Computed values

Ba5Bi5O13 (space group C2), interstitial Mg by the study of a defect (r²SCAN, against HSE06's band edges) -> defect's formation energy in mid-gap, under the growth that favours it 1.83 eV, interstitial's formation energy in mid-gap, from its element -2.99 eV
(2 1 0)-oriented NbPdSi surface (space group Pnma, no. 62) by RPBE -> adsorption energy of H by RPBE -0.43 eV, adsorption energy of S by RPBE -1.892 eV, adsorption energy of H less that of S by RPBE 1.46 eV
Cu₂CdGeTe₃S (space group Cm, no. 8) by HSE06 -> calculated least direct gap 0.83 eV, calculated band gap with spin-orbit coupling 0.63 eV
Mg2Ge3O8 (space group P4332) by r²SCAN -> volume 11 Å³/atom